Computed values

Task: estimate the r2SCAN+U+rVV10 result for GdCrBr6 (C2).
Answer: saturation magnetization 0.19 T

Q: What does DFT-r2SCAN give for Sr2Pd3ZnSn4 (P-4m2)?
A: The orbital-resolved DOS at E_F for Sr 4d (eV⁻¹ per Sr atom) is 0.41, the orbital-resolved DOS at E_F for Pd 4d (eV⁻¹ per Pd atom) is 0.24, the orbital-resolved DOS at E_F for Zn 3d (eV⁻¹ per Zn atom) is 0.012, the orbital-resolved DOS at E_F for Sn 5s (eV⁻¹ per Sn atom) is 0.056 and the orbital-resolved DOS at E_F for Sn 5p (eV⁻¹ per Sn atom) is 0.50.